Calculated properties

optB88-vdW gives CsTlTcFCl5 in Imm2, No. 44 (remark: doubtful: it includes the strain energy of another functional's geometry) an enthalpy of mixing ΔH_mix from the I4mm end members Cs2TcFCl5 and Tl2TcFCl5 of 4.846 meV atom⁻¹.